Computed values

beta-CdC2O4 by DFT-r2SCAN => elastic tensor component C44 23.4 GPa, elastic tensor component C55 42.9 GPa, elastic tensor component C66 52.5 GPa, elastic tensor component C15 31.6 GPa, elastic tensor component C25 3.8 GPa, elastic tensor component C35 55.2 GPa
Ba2BiNbO6 (No. 12) by DFT-r2SCAN => elastic tensor component C46 -1.9 GPa
Sc6C2ON2 (No. 12) by DFT-r2SCAN => elastic tensor component C11 338 GPa, elastic tensor component C12 66.3 GPa, elastic tensor component C13 76.2 GPa, elastic tensor component C22 313 GPa, elastic tensor component C23 60.8 GPa, elastic tensor component C33 332 GPa
Nd2TeS2 (No. 164) by r2SCAN+rVV10 => elastic tensor component C11 93.2 GPa, elastic tensor component C12 57.0 GPa, elastic tensor component C13 46.4 GPa, elastic tensor component C33 87.4 GPa, elastic tensor component C44 37.9 GPa, elastic tensor component C14 6.2 GPa